Simulation summary

MS0 predicts that tetragonal Cu4Ag3LiBa4As8 [I-42m, no. 121] (remark: doubtful: it includes the strain energy of another functional's geometry) has a ΔE_mix vs. P4/nmm BaAgCuAs2 and P4/nmm BaLiCuAs2 of -7.802 meV per atom.